Crystal, System, Method, Remark, Shift of the electron barrier (positive if the effective work function rises) [eV]
an O vacancy in a stack of monoclinic HfO2(010) between TiN(001) electrodes with 7.5 more O per nm², "2.1 Å from the electrode's outer plane at interface 2, at a site bonded to 2 Hf + 1 Ti, 9.4×10¹³ per cm²", HSE, one site in one model; includes a wider rearrangement of the stack; only its sign was checked against measurements, -0.11
substitutional H on the O site in the Mo(110)/m-HfO₂(010)/Mo(110) metal–insulator–metal stack, "1.8 Å from the outermost atomic plane of the electrode at interface 1, coordinated by 2 Hf and 2 Mo, 9.4×10¹³ cm⁻²", r²SCAN, one site in one model; the defect moves or rebonds away from this site; only its sign was checked against measurements, 0.01
interstitial oxygen in a monoclinic ZrO₂(010) stack between TiN(001) electrodes, "at a depth of 4.1 Å into the electrode from interface 1, 9.2×10¹³ cm⁻²", r²SCAN, one site in one model; the defect moves or rebonds away from this site; only metastable here; only its sign was checked against measurements, 0.02
Si on Al's site in a stack of amorphous Al2O3 between TaN(001) electrodes with 4.8 more O per nm², "2.9 Å from the electrode's outer plane at interface 1, at a site bonded to 4 O, 8.0×10¹³ per cm²", HSE, one site in one model; includes a wider rearrangement of the stack; only its sign was checked against measurements, -0.34
"interstitial Cl in a stack of a-SiO₂ between Mo(110) electrodes, O-enriched by 1.8 per nm²", "1.9 Å from the outermost electrode layer at interface 1, areal density 8.9×10¹³ cm⁻²", HSE, one site in one model; only its sign was checked against measurements, 0.03
H on O's site in a stack of orthorhombic Hf0.5Zr0.5O2 between W(001) electrodes with 6.0 more O per nm², "1.2 Å from the outermost atomic plane of the electrode at interface 1, coordinated by 1 W and 2 Zr, 7.5×10¹³ cm⁻²", r²SCAN, one site in one model; the defect moves or rebonds away from this site; includes another atom's leaving its site; includes a wider rearrangement of the stack; only its sign was checked against measurements, -0.07
N on O's site in a stack of amorphous HfO2 and amorphous SiO2 between TiN(001) electrodes with 1.7 more O per nm², "2.1 Å from the electrode's outer plane at interface 2 (with the amorphous SiO2), at a site bonded to 1 Si + 1 Ti, 8.6×10¹³ per cm²", r²SCAN, one site in one model; only its sign was checked against measurements, 0.11
C-for-O substitution in the amorphous Al₂O₃ layer of an Mo(110)-electrode stack, "interface 1, first electrode layer from the oxide, 1 aluminum and 3 molybdenum neighbours, N = 8.9×10¹³ cm⁻²", GGA-PBEsol, one site in one model; the defect moves or rebonds away from this site; another form of the defect shifts it differently; only its sign was checked against measurements, 0.04
Cl on O's site in a stack of amorphous HfO₂ between TaN(001) electrodes with 4.8 more O per nm², "2.0 Å from the outermost atomic plane of the electrode at interface 1, coordinated by 2 Hf and 1 Ta, 8.0×10¹³ cm⁻²", r²SCAN, one site in one model; includes a wider rearrangement of the stack; only its sign was checked against measurements, -0.18
"interstitial H in a stack of a-Al₂O₃ between W(110) electrodes, O-enriched by 6.2 per nm²", "at a depth of 3.8 Å into the electrode from interface 1, 8.8×10¹³ cm⁻²", r²SCAN, one site in one model; only its sign was checked against measurements, 0.02
Cl_O substitution in the W(110)/amorphous HfO₂/W(110) sandwich containing 6.2 extra O per nm², "1.6 Å from the outermost atomic plane of the electrode at interface 1, coordinated by 1 Hf and 2 W, 8.8×10¹³ cm⁻²", HSE, one site in one model; includes a wider rearrangement of the stack; only its sign was checked against measurements, -0.13
Y on Hf's site in a stack of orthorhombic Hf0.5Zr0.5O2 between TiN(111) electrodes with 5.6 more O per nm², "2.9 Å from the electrode's outer plane at interface 1, at a site bonded to 7 O, 6.3×10¹³ per cm²", GGA-PBEsol, one site in one model; the oxide holds a little charge at the Fermi level; only its sign was checked against measurements, 0.08
F on O's site in a stack of monoclinic HfO2(001) between Ti3AlC(001) electrodes, "2.7 Å from the electrode's outer plane at interface 1, at a site bonded to 2 Hf + 1 Ti, 7.5×10¹³ per cm²", r²SCAN, one site in one model; the defect moves or rebonds away from this site; only its sign was checked against measurements, 0.08
C interstitial in a metal–insulator–metal stack of amorphous HfO₂ with Ru(0001) electrodes, "1.0 Å from the outermost electrode layer at interface 1, areal density 10.5×10¹³ cm⁻²", LAK, one site in one model; only its sign was checked against measurements, 0.11
interstitial O in a heterostructure of monoclinic HfO₂(001) between TaC(001) electrodes, "2.1 Å from the outermost electrode layer at interface 2, areal density 7.5×10¹³ cm⁻²", GGA-PBEsol, one site in one model; only its sign was checked against measurements, 0.17
O interstitial in a metal–insulator–metal stack of amorphous Al₂O₃ with Pt(111) electrodes, "at a depth of 3.9 Å into the electrode from interface 1, 9.9×10¹³ cm⁻²", GGA-PBEsol, one site in one model; includes a wider rearrangement of the stack; another form of the defect shifts it differently; only its sign was checked against measurements, 0.09